Calculated properties

crystal; space group; system; functional; quadrupole coupling constant CQ(²⁷Al) [MHz]; spin density integrated over the atom's Voronoi cell [electrons]
α-Al₂O₃; -; manganese-for-aluminum substitution, charge -1, spin 5/2, about C3 symmetry, nucleus: Al with 6 O at 1.81 to 1.98 Å, 3.63 Å from the atom with the most spin, mean of 3 alike; DD-PBE0 on HSE06 geometries; -4.20; 0.002
wurtzite AlN; P63mc; Be on Al's site next to Ge on Al's site, charge +1, spin 1/2, about C1 symmetry, nucleus: Al with 4 N at 1.86 to 1.90 Å, 1.89 Å from the atom with the most spin; r2SCAN on HSE06 geometries; 4.53; -0.004